| Compound | Symmetry | Theory | Cell volume per atom [Å3/atom] |
|---|---|---|---|
| LiBiTc2O6 | R-3 | DFT-r2SCAN | 11.6 |
| Ca2O3(BrO3)3 | P1 | DFT-r2SCAN | 14.6 |